Calculated properties

Formula  Symmetry  System  Theory  Remark  Result  measured
TaW₄MoAs₆  P3m1, trigonal  -  r²SCAN-L  -  electronic DOS in a window of about ±0.4 eV centered on the Fermi energy 0.997 states/eV per atom  -
Ti₆Y₂N  P-3m1, trigonal  -  r²SCAN+SOC  -  calculated band-gap energy 0.00 eV  -
RuCo₂GeSi₂  Amm2, orthorhombic  -  DFT-PBEsol  -  mass density 8.256 g cm⁻³; mean nearest-neighbour distance 2.437 Å; cell parameter a 2.857 Å; b 4.039 Å; cell parameter along the c axis 12.12 Å; mean distance between the ruthenium site and the 14 closest atoms 2.648 Å  -
V₂Pt₆B  Fm-3m, cubic  -  DFT-r2SCAN  doubtful  electronic DOS in a window of about ±0.2 eV centered on the Fermi energy 0.871 states/eV per atom  -
Pb₃SSe₂  P-3m1, trigonal  biaxially strained by -0.75% in the (0001) plane  DFT-PBEsol  -  average volume per atom 27.2 Å³ per atom  -
Ti₁₅Cd₆Bi₂As  Fmmm, orthorhombic  -  r²SCAN+D3(BJ)+SOC  -  calculated band-gap energy 0.00 eV  -
cubic LaCuO₃  -  under 16 GPa  PBEsol+DMFT  -  highest long-lived on-site d-electron moment in the paramagnetic (PM) phase 0.083 μB; largest unscreened (instantaneous) d-shell local moment 0.945 μB; QP mass enhancement 1.282  -
gamma-Cu₉In₄  -  under 7.5 GPa  DFT-HSE06  -  electronic DOS in a window of about ±0.4 eV centered on the Fermi energy 0.129 states/eV per atom  -
UAu₂Si₂  P4/nmm, tetragonal  -  DFT-r2SCAN  not the ground state  average volume per atom 18.8 Å³ per atom  -
BaNdPt4  F-43m  -  PBEsol+SOC  -  calculated band-gap energy 0.00 eV  -
SrSiF  R-3m, rhombohedral  -  SevenNet-l3i5 (machine-learned potential)  -  GH 23.96 GPa; Young's modulus (Voigt–Reuss–Hill average) 63.23 GPa; Poisson's ratio (Hill) 0.320; aggregate compressional wave velocity VP 4.917 km s⁻¹; polycrystalline transverse sound velocity 2.532 km s⁻¹; elastic Debye temperature θD 311.2 K  -
Cu₂SnTe₃  Cmc2₁, orthorhombic  -  DFT-PBEsol  -  average volume per atom 28.0 Å³ per atom  -
ordered KCd₀.₅Zn₀.₅F₃  Fm-3m, cubic  -  MN12-SX  -  calculated Eg (direct) 5.364 eV  -
ordered Hg₀.₅Cd₀.₅S₀.₅Te₀.₅  R3m, rhombohedral  biaxially strained by +2% in the (0001) plane  rev-vdW-DF2  -  average volume per atom 32.0 Å³ per atom  -
ordered InTe₀.₅Se₀.₅  Fmmm, orthorhombic  biaxially strained by -0.75% in the (010) plane  evGW0@r²SCAN  -  calculated Eg (direct) 0.541 eV  -
MgTa₂S₄  Imm2, orthorhombic  under 4 GPa  DFT-PBEsol  doubtful: the gap is so narrow that the bands may be crossed or inverted  calculated band-gap energy 0.13 eV  -
15R-ZnS  R3m  -0.75% uniaxial strain along [0001]  DFT-HSE06  -  calculated band-gap energy 3.38 eV  unstrained ZnS (β (cubic)): band gap = 3.6 eV (direct)
Ca₂NbN₃  C2/c, monoclinic  -  DFT-PBEsol  -  ΔHf -1.25 eV/atom  -
MnCr2SiSe6  R3  +2% biaxial strain in the (0001) plane, other dimensions held  DFT (LDA)  -  total magnetic moment per atom 1.10 μB/atom  -
KAgO₂  Pmmm, orthorhombic  biaxially strained by -3% in the (001) plane  DFT-HSE06  -  cell parameter a 2.884 Å; b 3.558 Å; cell parameter along the c axis 5.990 Å; mass density 4.834 g cm⁻³; mean nearest-neighbour distance 2.189 Å; shortest O nearest-neighbour distance 1.980 Å  -
C₂H₁₀BN  P2₁/c, monoclinic  -  rVV10  doubtful  hole eff. mass (directional harmonic avg.) 2.538 mₑ  -
Cu3Al5  C2/m  -  DFT-PBEsol  -  ΔHf -0.11 eV/atom  -
LiSbO2  P4/nmm  -  TPSS  doubtful: it includes the strain energy of another functional's geometry  ΔHf -1.52 eV/atom  -
CdMg3Se2Te2  R3m  -  TASK  -  calculated Eg (direct) 2.711 eV  -